| Compound | Symmetry | Case | Functional | Remark | Result |
|---|---|---|---|---|---|
| Sc2PdCu | Fm-3m | neutral Cu vacancy, 32-atom cell | rVV10+U | - | DOS within ~0.4 eV of E_F 0.868 states/eV per atom |
| BaSrGe₄Sb₄ | P2/m, no. 10 | - | N12 | - | compression modulus 39 GPa |
| tin fluoride SnF₃ | C2/c, no. 15 | point defect O_F (site 1 of 3), 1 in 36 | HSE | doubtful | theoretical maximum gap around the Fermi energy 1.391 eV |
| W2RuIr4Cu | P3m1 | (11-20) surface, 6.8 Å film | SG4 | - | WF 4.49 eV |
| Pb₂Si₄CGe₅ | R3, no. 146 | - | SG4 | - | theoretical bandgap 0.00 eV |
| WSSe | Pnnm | - | mTASK | - | harmonic mean of the directional hole effective masses 0.722 m0 |
| LuNbO4 | C2/m | - | HSE12 | - | theoretical bandgap 5.48 eV |
| Sc-Hf-Zr compound ScHfZr₂ | P4/mmm, no. 123 | neutral point defect Sc_Hf, 32-atom cell | GGA-PBEsol | - | DOS within ~0.4 eV of E_F 1.370 states/eV per atom |
| osmium bismuth selenide OsBiSe | P2₁/c, no. 14 | (0 1 0)-oriented surface, 12.8 Å film | HISS | - | theoretical bandgap 0.46 eV |
| 1T-TiS₂ | - | point defect Fe_Ti, 1 in 9 | optB88-vdW | doubtful: it includes the strain energy of another functional's geometry | substitution energy E_sub 3.68 eV |
| SrGe2I6 | C2/m | sheet, 2 layers | r²SCAN+rVV10 | - | cleaving energy 0.18 J/m2 |
| Ag-Cu-Al compound Ag₃CuAl₃ | I4mm, no. 107 | - | HSE12 | - | DOS within ~0.4 eV of E_F 0.207 states/eV per atom |
| Ru-Cu-Al compound RuCu₄Al₅ | Cm, no. 8 | neutral point defect Hᵢ, 30-atom cell, from the pure elements | HSE | doubtful: it includes the strain energy of another functional's geometry | energy of formation 0.00 eV |
| Ruddlesden-Popper Sr2TiO4 | I4/mmm | Ta substituting for Ti, 1 in 9 | GGA-PBEsol | - | substitution energy E_sub 0.78 eV |
| Sr₂Pd₂Au₂As₂BiSb | Imma, no. 74 | - | SevenNet-0 (machine-learned potential) | - | heat of formation -0.59 eV atom⁻¹ |
| Ba-Pd-In compound BaPdIn | C2/m, no. 12 | - | HISS | - | DOS within ~0.2 eV of E_F 0.534 states/eV per atom |
| manganese nickel phosphide MnNi₅P | P4/mmm, no. 123 | neutral point defect P_Mn, 28-atom cell, from the pure elements | LDA | doubtful: it includes the strain energy of another functional's geometry | energy of formation -1.12 eV |
| magnesium vanadium germanide MgVGe | P4/nmm, no. 129 | neutral point defect Geᵢ, 24-atom cell | HSE12s | - | DOS within ~0.4 eV of E_F 0.231 states/eV per atom |
| Zr-Zn-In compound Zr₂ZnIn | - | (100) surface slab, about 11 Å thick ({110} on the underlying tetragonal axes) | optPBE-vdW | - | DOS within ~0.2 eV of E_F 1.015 states/eV per atom |
| In₇AlP₇As | Pm, no. 6 | neutral point defect V_In (site 4 of 7), 32-atom cell | r²SCAN | - | average outward displacement of the defect's nearest neighbors -0.022 angstrom; maximum host-atom displacement 0.391 angstrom |
| SrMo15 | R-3m | close pair | r²SCAN+D3(BJ)-ATM | doubtful | energy change ΔE on forming the pair from isolated defects -0.711 eV |
| Ag3AsS4 | I-42m | - | r²SCAN | - | theoretical smallest direct gap 0.796 eV |
| CaFePN | P4/nmm, no. 129 | - | r²SCAN | - | V/N 13.3 Å3/atom |
| vanadium titanium tantalum carbide VTiTaC₃ | P3m1, no. 156 | neutral point defect v_Ti, 24-atom cell | r²SCAN+rVV10 | - | DOS within ~0.4 eV of E_F 0.319 states/eV per atom |